We ran r2SCAN on the (10-10) surface of TiFeP (P-62m) (15.3 Å film) (remark: doubtful) and found that its E_vac − EF is 3.65 eV.
When a film, in (100) orientation, of Ta7Mo (thickness ≈ 9 Å, indexed as {110} in the underlying cubic cell, Mn substituted for the outermost Mo) is calculated with HSE06, the E_vac − EF is 4.78 eV.